Relaxed structures from a DFT study of C2H6 adsorbed on bare rutile SnO2(110)

They can include metastable forms and reference structures, such as a clean host or a free molecule. Learned potentials proposed many of the starting structures, and made any amorphous part.

A slab (C2H6O96Sn48), relaxed in r2SCAN+rVV10 with the first 72 atoms held:
152
Lattice="11.7086 0 0 4.0184 10.9974 0 0 0 34" pbc="T T F"
O 7.163 0.916 5
O 9.784 2.749 5
O 12.405 4.582 5
O 3.318 6.415 5
O 5.939 8.248 5
O 8.56 10.081 5
Sn 5.852 0 6.164
Sn 8.473 1.833 6.164
Sn 11.095 3.666 6.164
Sn 13.716 5.498 6.164
Sn 4.628 7.331 6.164
Sn 7.25 9.164 6.164
O 9.682 0.104 6.285
O 4.644 1.728 6.286
O 12.303 1.937 6.285
O 7.265 3.561 6.286
O 3.216 3.77 6.285
O 9.886 5.394 6.286
O 5.837 5.603 6.285
O 12.507 7.226 6.286
O 8.458 7.436 6.285
O 3.42 9.059 6.286
O 11.079 9.269 6.285
O 6.041 10.892 6.286
Sn 11.706 0 6.57
Sn 2.619 1.833 6.57
Sn 5.24 3.666 6.57
Sn 7.861 5.498 6.57
Sn 10.482 7.331 6.57
Sn 13.104 9.164 6.57
O 7.163 0.916 7.616
O 9.784 2.749 7.616
O 12.405 4.582 7.616
O 3.318 6.415 7.616
O 5.939 8.248 7.616
O 8.56 10.08 7.616
O 11.706 0 8.556
O 2.619 1.833 8.556
O 5.24 3.666 8.556
O 7.861 5.499 8.556
O 10.482 7.332 8.556
O 13.103 9.165 8.556
Sn 7.163 0.916 9.634
Sn 9.784 2.749 9.634
Sn 12.405 4.582 9.634
Sn 3.317 6.415 9.634
Sn 5.939 8.248 9.634
Sn 8.56 10.081 9.634
O 9.226 0.756 9.745
O 5.099 1.077 9.744
O 11.848 2.589 9.745
O 7.72 2.91 9.744
O 2.76 4.421 9.745
O 10.341 4.743 9.744
O 5.381 6.254 9.745
O 12.962 6.576 9.744
O 8.002 8.087 9.745
O 3.875 8.409 9.744
O 10.623 9.92 9.745
O 6.496 10.242 9.744
Sn 1.308 0.916 9.898
Sn 3.929 2.749 9.898
Sn 6.551 4.582 9.898
Sn 9.172 6.415 9.898
Sn 11.793 8.248 9.898
Sn 14.414 10.081 9.898
O 11.706 0 11.166
O 2.619 1.833 11.166
O 5.24 3.666 11.166
O 7.861 5.498 11.166
O 10.482 7.331 11.166
O 13.104 9.164 11.166
O 7.162 0.917 11.717
O 9.783 2.75 11.718
O 12.404 4.583 11.717
O 3.321 6.419 11.719
O 5.939 8.251 11.723
O 8.553 10.078 11.72
Sn 5.85 -0.001 12.981
Sn 8.472 1.833 12.985
Sn 11.094 3.666 12.985
Sn 13.716 5.5 12.981
Sn 4.631 7.335 12.995
Sn 7.246 9.163 13.003
O 9.64 0.162 13.136
O 4.682 1.674 13.141
O 12.263 1.996 13.137
O 7.303 3.504 13.14
O 3.176 3.828 13.135
O 9.925 5.337 13.14
O 5.798 5.658 13.143
O 12.547 7.171 13.139
O 8.419 7.49 13.146
O 3.457 9.006 13.146
O 11.04 9.325 13.137
O 6.078 10.839 13.149
Sn 11.704 0.002 13.248
Sn 2.619 1.835 13.248
Sn 5.239 3.666 13.249
Sn 7.861 5.498 13.248
Sn 10.483 7.332 13.248
Sn 13.102 9.165 13.249
O 7.164 0.916 14.328
O 9.784 2.749 14.329
O 12.405 4.581 14.328
O 3.313 6.409 14.325
O 5.934 8.242 14.345
O 8.571 10.086 14.324
O 11.686 0.022 15.265
O 2.612 1.855 15.266
O 5.237 3.666 15.269
O 7.868 5.48 15.266
O 10.495 7.323 15.265
O 13.094 9.171 15.268
Sn 7.164 0.918 16.311
Sn 9.783 2.751 16.311
Sn 12.403 4.581 16.311
Sn 3.313 6.413 16.306
Sn 5.939 8.249 16.348
Sn 8.56 10.085 16.309
O 7.972 8.14 16.528
O 6.539 10.202 16.52
O 9.19 0.814 16.614
O 5.141 1.026 16.596
O 11.806 2.644 16.613
O 7.76 2.857 16.606
O 2.717 4.476 16.609
O 10.378 4.688 16.606
O 5.333 6.305 16.597
O 12.997 6.519 16.604
O 3.9 8.35 16.57
O 10.586 9.98 16.602
Sn 1.312 0.915 16.7
Sn 3.929 2.749 16.72
Sn 6.546 4.585 16.713
Sn 9.17 6.42 16.701
Sn 11.791 8.25 16.719
Sn 14.414 10.078 16.711
O 2.624 1.815 17.883
O 5.241 3.666 17.887
O 7.845 5.529 17.88
O 10.464 7.347 17.882
O 13.106 9.164 17.885
O 4.049 10.958 17.877
H 5.591 8.945 18.583
H 8.266 9.317 18.847
H 6.652 7.485 18.936
C 6.304 8.466 19.278
C 7.46 9.409 19.588
H 7.136 10.449 19.637
H 5.679 8.285 20.156
H 7.929 9.145 20.536

A slab (C2H6O96Sn48), relaxed in r2SCAN+rVV10 with the first 72 atoms held:
152
Lattice="11.7086 0 0 4.0184 10.9974 0 0 0 34" pbc="T T F"
O 7.163 0.916 5
O 9.784 2.749 5
O 12.405 4.582 5
O 3.318 6.415 5
O 5.939 8.248 5
O 8.56 10.081 5
Sn 5.852 0 6.164
Sn 8.473 1.833 6.164
Sn 11.095 3.666 6.164
Sn 13.716 5.498 6.164
Sn 4.628 7.331 6.164
Sn 7.25 9.164 6.164
O 9.682 0.104 6.285
O 4.644 1.728 6.286
O 12.303 1.937 6.285
O 7.265 3.561 6.286
O 3.216 3.77 6.285
O 9.886 5.394 6.286
O 5.837 5.603 6.285
O 12.507 7.226 6.286
O 8.458 7.436 6.285
O 3.42 9.059 6.286
O 11.079 9.269 6.285
O 6.041 10.892 6.286
Sn 11.706 0 6.57
Sn 2.619 1.833 6.57
Sn 5.24 3.666 6.57
Sn 7.861 5.498 6.57
Sn 10.482 7.331 6.57
Sn 13.104 9.164 6.57
O 7.163 0.916 7.616
O 9.784 2.749 7.616
O 12.405 4.582 7.616
O 3.318 6.415 7.616
O 5.939 8.248 7.616
O 8.56 10.08 7.616
O 11.706 0 8.556
O 2.619 1.833 8.556
O 5.24 3.666 8.556
O 7.861 5.499 8.556
O 10.482 7.332 8.556
O 13.103 9.165 8.556
Sn 7.163 0.916 9.634
Sn 9.784 2.749 9.634
Sn 12.405 4.582 9.634
Sn 3.317 6.415 9.634
Sn 5.939 8.248 9.634
Sn 8.56 10.081 9.634
O 9.226 0.756 9.745
O 5.099 1.077 9.744
O 11.848 2.589 9.745
O 7.72 2.91 9.744
O 2.76 4.421 9.745
O 10.341 4.743 9.744
O 5.381 6.254 9.745
O 12.962 6.576 9.744
O 8.002 8.087 9.745
O 3.875 8.409 9.744
O 10.623 9.92 9.745
O 6.496 10.242 9.744
Sn 1.308 0.916 9.898
Sn 3.929 2.749 9.898
Sn 6.551 4.582 9.898
Sn 9.172 6.415 9.898
Sn 11.793 8.248 9.898
Sn 14.414 10.081 9.898
O 11.706 0 11.166
O 2.619 1.833 11.166
O 5.24 3.666 11.166
O 7.861 5.498 11.166
O 10.482 7.331 11.166
O 13.104 9.164 11.166
O 7.168 0.919 11.719
O 9.786 2.75 11.724
O 12.399 4.578 11.719
O 3.317 6.415 11.717
O 5.939 8.248 11.718
O 8.56 10.08 11.717
Sn 5.853 0.001 12.981
Sn 8.477 1.835 12.996
Sn 11.091 3.663 13.003
Sn 13.714 5.498 12.98
Sn 4.628 7.331 12.985
Sn 7.25 9.165 12.985
O 9.644 0.159 13.146
O 4.684 1.672 13.136
O 12.265 1.991 13.149
O 7.303 3.506 13.144
O 3.177 3.826 13.141
O 9.923 5.34 13.147
O 5.796 5.66 13.139
O 12.546 7.172 13.138
O 8.418 7.493 13.139
O 3.459 9.002 13.137
O 11.04 9.326 13.138
O 6.081 10.836 13.137
Sn 2.62 1.832 13.248
Sn 5.24 3.665 13.249
Sn 7.86 5.499 13.248
Sn 10.483 7.333 13.248
Sn 13.104 9.164 13.249
Sn 4.017 10.995 13.248
O 7.155 0.915 14.325
O 9.777 2.747 14.346
O 12.414 4.59 14.323
O 3.318 6.417 14.328
O 5.938 8.249 14.329
O 8.559 10.082 14.328
O 2.637 1.82 15.266
O 5.239 3.665 15.268
O 7.846 5.513 15.266
O 10.479 7.348 15.265
O 13.106 9.155 15.268
O 4.03 10.973 15.266
Sn 7.159 0.914 16.306
Sn 9.785 2.75 16.35
Sn 12.409 4.583 16.308
Sn 3.32 6.417 16.311
Sn 5.939 8.248 16.311
Sn 8.558 10.08 16.311
O 11.825 2.644 16.523
O 10.382 4.698 16.53
O 9.179 0.8 16.571
O 5.135 1.019 16.608
O 7.75 2.848 16.596
O 2.726 4.479 16.596
O 5.345 6.311 16.607
O 13.005 6.521 16.602
O 7.963 8.142 16.607
O 3.917 8.355 16.613
O 10.581 9.973 16.604
O 6.533 10.185 16.613
Sn 1.308 0.921 16.701
Sn 3.929 2.75 16.72
Sn 6.551 4.578 16.713
Sn 9.175 6.413 16.701
Sn 11.794 8.246 16.719
Sn 14.411 10.082 16.711
O 11.68 0.045 17.878
O 2.605 1.844 17.883
O 5.24 3.668 17.887
O 7.885 5.472 17.879
O 10.489 7.311 17.882
O 13.104 9.167 17.886
H 10.326 2.172 18.587
H 9.294 3.663 18.916
H 11.585 4.541 18.864
C 10.092 3.004 19.276
C 11.358 3.778 19.621
H 12.219 3.12 19.732
H 9.687 2.475 20.142
H 11.225 4.34 20.546

A slab (C2H6O96Sn48), relaxed in r2SCAN+rVV10 with the first 72 atoms held:
152
Lattice="11.7086 0 0 4.0184 10.9974 0 0 0 34" pbc="T T F"
O 7.163 0.916 5
O 9.784 2.749 5
O 12.405 4.582 5
O 3.318 6.415 5
O 5.939 8.248 5
O 8.56 10.081 5
Sn 5.852 0 6.164
Sn 8.473 1.833 6.164
Sn 11.095 3.666 6.164
Sn 13.716 5.498 6.164
Sn 4.628 7.331 6.164
Sn 7.25 9.164 6.164
O 9.682 0.104 6.285
O 4.644 1.728 6.286
O 12.303 1.937 6.285
O 7.265 3.561 6.286
O 3.216 3.77 6.285
O 9.886 5.394 6.286
O 5.837 5.603 6.285
O 12.507 7.226 6.286
O 8.458 7.436 6.285
O 3.42 9.059 6.286
O 11.079 9.269 6.285
O 6.041 10.892 6.286
Sn 11.706 0 6.57
Sn 2.619 1.833 6.57
Sn 5.24 3.666 6.57
Sn 7.861 5.498 6.57
Sn 10.482 7.331 6.57
Sn 13.104 9.164 6.57
O 7.163 0.916 7.616
O 9.784 2.749 7.616
O 12.405 4.582 7.616
O 3.318 6.415 7.616
O 5.939 8.248 7.616
O 8.56 10.08 7.616
O 11.706 0 8.556
O 2.619 1.833 8.556
O 5.24 3.666 8.556
O 7.861 5.499 8.556
O 10.482 7.332 8.556
O 13.103 9.165 8.556
Sn 7.163 0.916 9.634
Sn 9.784 2.749 9.634
Sn 12.405 4.582 9.634
Sn 3.317 6.415 9.634
Sn 5.939 8.248 9.634
Sn 8.56 10.081 9.634
O 9.226 0.756 9.745
O 5.099 1.077 9.744
O 11.848 2.589 9.745
O 7.72 2.91 9.744
O 2.76 4.421 9.745
O 10.341 4.743 9.744
O 5.381 6.254 9.745
O 12.962 6.576 9.744
O 8.002 8.087 9.745
O 3.875 8.409 9.744
O 10.623 9.92 9.745
O 6.496 10.242 9.744
Sn 1.308 0.916 9.898
Sn 3.929 2.749 9.898
Sn 6.551 4.582 9.898
Sn 9.172 6.415 9.898
Sn 11.793 8.248 9.898
Sn 14.414 10.081 9.898
O 11.706 0 11.166
O 2.619 1.833 11.166
O 5.24 3.666 11.166
O 7.861 5.498 11.166
O 10.482 7.331 11.166
O 13.104 9.164 11.166
O 7.159 0.913 11.719
O 9.784 2.749 11.717
O 12.405 4.582 11.718
O 3.318 6.415 11.717
O 5.944 8.251 11.72
O 8.558 10.079 11.723
Sn 8.472 1.832 12.982
Sn 11.094 3.665 12.985
Sn 13.716 5.499 12.985
Sn 4.63 7.332 12.983
Sn 7.251 9.166 13.003
Sn 9.867 10.995 12.993
O 9.641 0.161 13.138
O 4.682 1.673 13.142
O 12.263 1.994 13.139
O 7.304 3.503 13.136
O 3.177 3.828 13.139
O 9.925 5.336 13.137
O 5.797 5.658 13.141
O 12.548 7.17 13.136
O 8.42 7.49 13.149
O 3.458 9.004 13.138
O 11.041 9.323 13.144
O 6.079 10.839 13.146
Sn 11.705 0 13.248
Sn 2.619 1.834 13.248
Sn 5.24 3.665 13.25
Sn 7.861 5.497 13.248
Sn 10.484 7.33 13.248
Sn 13.104 9.164 13.249
O 7.166 0.921 14.326
O 9.783 2.75 14.329
O 12.404 4.582 14.329
O 3.315 6.415 14.328
O 5.927 8.242 14.326
O 8.566 10.087 14.341
O 11.691 0.011 15.265
O 2.611 1.853 15.266
O 5.241 3.665 15.269
O 7.868 5.475 15.265
O 10.502 7.31 15.265
O 13.11 9.159 15.268
Sn 7.165 0.918 16.308
Sn 9.784 2.75 16.311
Sn 12.405 4.581 16.311
Sn 3.315 6.414 16.311
Sn 5.938 8.245 16.314
Sn 8.559 10.079 16.34
O 7.961 8.127 16.512
O 6.527 10.191 16.52
O 9.191 0.813 16.605
O 5.145 1.025 16.601
O 11.809 2.643 16.606
O 7.761 2.855 16.609
O 2.72 4.475 16.607
O 10.382 4.688 16.612
O 5.338 6.306 16.598
O 12.998 6.517 16.614
O 3.911 8.349 16.6
O 10.595 9.979 16.577
Sn 1.309 0.912 16.699
Sn 3.932 2.747 16.715
Sn 6.549 4.582 16.72
Sn 9.168 6.416 16.698
Sn 11.792 8.25 16.713
Sn 14.415 10.079 16.719
O 2.632 1.804 17.88
O 5.238 3.665 17.888
O 7.854 5.518 17.882
O 10.449 7.368 17.877
O 13.101 9.165 17.886
O 4.036 10.979 17.881
H 8.802 9.385 18.609
H 6.103 8.98 18.776
H 7.71 10.786 19.045
C 8.056 9.785 19.321
H 7.236 7.764 19.452
C 6.906 8.803 19.509
H 8.646 9.892 20.234
H 6.42 8.957 20.473
